Simulation summary

RPBE predicts that the asymmetric 43.2° grain boundary (5 -8 4)/(-10 -2 1) (Σ35) in bcc Mo (remark: not checked against measurements) has a grain boundary energy per unit area of 1.82 J/m2. RPBE predicts that the symmetric Σ17 (530) [001] tilt boundary in body-centered cubic tungsten (remark: the same calculation in r2SCAN missed its lab check) has a grain boundary energy per unit area of 2.486 J/m2. DFT-r2SCAN predicts that the Σ55 (9-52)[11-2] symmetric tilt grain boundary in fcc Ir (remark: this method missed its lab check) has a grain boundary energy per unit area of 1.882 J/m2 and a V$_{exc}$ per unit area of 0.39 Å. RPBE predicts that a (301) twin in NiSi (MnP prototype) (remark: not checked against measurements) has a grain boundary energy per unit area of 0.631 J/m2. RPBE gives (50-52)[1-210] symmetric tilt grain boundary in hcp Ru (remark: the same calculation in r2SCAN missed its lab check) a grain boundary energy per unit area of 1.534 J/m2. DFT-r2SCAN predicts that the Σ59 (7-13)[11-2] symmetric tilt grain boundary in rock-salt TiC (remark: not checked against measurements) has a grain boundary energy per unit area of 2.437 J/m2 and a V$_{exc}$ per unit area of 0.31 Å. DFT-r2SCAN predicts that the Σ27 (552)[1-10] symmetric tilt grain boundary in CsCl-type RuAl (remark: not checked against measurements) has a grain boundary energy per unit area of 1.704 J/m2 and a V$_{exc}$ per unit area of 0.41 Å. DFT-HSE06 gives the Σ17 (334)[1-10] symmetric tilt boundary of a diamond-cubic silicon bicrystal (remark: not checked against measurements; may depend on the cell's size) a grain boundary energy per unit area of 0.637 J/m2. DFT-PBEsol predicts that the WC-type WC (21-32) twin boundary (remark: not checked against measurements) has a grain boundary energy per unit area of 3.677 J/m2. DFT-PBEsol gives the symmetric Σ17 (223) [1-10] tilt grain boundary in face-centered cubic silver (remark: the same calculation in r2SCAN missed its lab check; a lower structure may exist) a grain boundary energy per unit area of 0.478 J/m2. DFT-r2SCAN gives a twin boundary on the (31-42) plane of hcp Zr (remark: this method missed its lab check; may depend on the cell's size) a grain boundary energy per unit area of 0.632 J/m2 and a V$_{exc}$ per unit area of 0.09 Å. RPBE predicts that the Σ3 (55-4)/(-1-18) [1-10] asymmetric tilt GB in bcc Nb (remark: the same calculation in r2SCAN missed its lab check) has a grain boundary energy per unit area of 0.578 J/m2. DFT-HSE06 gives the (-203) twin boundary in β-Ga2O3 (remark: not checked against measurements; may depend on the cell's size) a grain boundary energy per unit area of 0.970 J/m2. DFT-PBEsol gives the Σ3 (11-1)/(-1-15)[1-10] asymmetric tilt grain boundary in fcc Al (remark: the same calculation in r2SCAN missed its lab check) a grain boundary energy per unit area of 0.422 J/m2. DFT-PBEsol predicts that a (30-31) twin in MoP (WC prototype) (remark: not checked against measurements) has a grain boundary energy per unit area of 1.492 J/m2. RPBE gives Σ3 [1-10] tilt ATGB in fcc Rh with (44-5) and (-2-27) terminating planes (remark: the same calculation in r2SCAN missed its lab check) a grain boundary energy per unit area of 1.130 J/m2.